compound	case	method	remark	binding energy E_b of the iridium 4f7/2 level with respect to the Fermi energy after calibration to one experimental line [eV]	Ir 4f7/2 CLS relative to the substrate component [eV]
Ir(111), with a quarter layer of O in fcc hollows (2×2)	surface Ir atom (bonded to 9 Ir, and to P of the adsorbate; 1.2 Å below the adsorbate-free surface's top heavy atom) beside reacted PH3 (split into HP (on Ir and O), OH (with O from the slab, with no bond to the surface) and H (on Ir)), coverage 0.98 per nm²	PBEsol ΔSCF on r2SCAN+rVV10 geometries	its lab check passed, but had no case like this; other products may be lower	60.52	-0.29